When Co at the Σ5 (210)[001] symmetric tilt grain boundary in bcc Nb (most stable site, one solute atom per 0.98 nm²) is calculated with DFT-r2SCAN (remark: the two sides sheared, so it depends on the coverage), the shortest Co-Nb distance from the solute is 2.48 Å, the Bader charge of the Co solute is -1.32 e, the Hirshfeld magnetic moment of the Co solute is 0.00 μB and the Voronoi volume of the Co solute is 14.0 Å³.